Y-Ni-Zn-Ga compound Y₂Ni₄ZnGa₃ (P4̄m2, #115); r²SCAN; bulk modulus B: 118 GPa
Ta₄InAlC₂ (tantalum indium aluminum carbide) (P6̄m2, #187); r²SCAN; bulk modulus B: 199 GPa
Sc6Zn5In (Immm); r²SCAN; bulk modulus B: 80 GPa
C6H14CuN4O12 (P-1); r²SCAN+rVV10; bulk modulus B: 25 GPa
VCl₄ (vanadium chloride) (P1̄, #2); r²SCAN+U+rVV10; bulk modulus B: 9 GPa
Ca₂Ba₃Ge₂N₆ (C2/c, #15); r²SCAN; bulk modulus B: 74 GPa
ScHf3Ru4 (Pmmm); r²SCAN; bulk modulus B: 197 GPa
KEuP3O9 (P-6c2); r²SCAN; bulk modulus B: 40 GPa
Sc₂Ru₁₂P₇ (scandium ruthenium phosphide) (P6̄, #174); r²SCAN; bulk modulus B: 244 GPa
Rh₁₇S₁₅ (rhodium sulfide) (Pm3̄m, #221); r²SCAN; bulk modulus B: 174 GPa
Mg-Rh-Ag compound Mg₄RhAg₃ (P4/mmm, #123); r²SCAN; bulk modulus B: 81 GPa
Co-Ga-Al compound Co₃Ga₂Al (P4/mmm, #123); r²SCAN; bulk modulus B: 186 GPa